Simulation summary

Within r2SCAN+rVV10, the reaction Si-C + H2 → Si-H + H-C of one molecule with one Si-C bond in non-crystalline SiCN hydrogenated to 39 at.% H (cell formula Si$_{36}$N$_{22}$C$_{28}$H$_{54}$) (at one 1.89 Å bond picked for a low product, with the attacked Si bonded to 1 H, 1 N and 2 C, and the leaving C to 1 H and 3 Si at angles of 90°, 110° and 146° to the bond, before the molecule comes) (remark: the glass is a bond-switching model) is found to have a Bader charge of the attacked Si of 2.83 e and a Bader charge of the leaving C of -2.11 e. The reaction Si-O + HBr → Si-Br + H-O of one molecule with one Si-O bond in organosilicate glass (SiCOH) in porous form (methyl:Si = 2:3, cell formula Si$_{27}$C$_{18}$O$_{45}$H$_{54}$) (transition structure for scission of a representative 1.62 Å bond in a 141° Si–O–Si bridge, target Si bound to 4 O, departing O to 2 Si) was studied in r2SCAN+rVV10 (remark: the glass is a bond-switching model), where its Bader charge of the attacked Si equals 3.12 e, its Bader charge of the leaving O equals -1.48 e, its Bader charge of the molecule's Br equals -0.67 e and its Bader charge of the transferred H equals 0.64 e.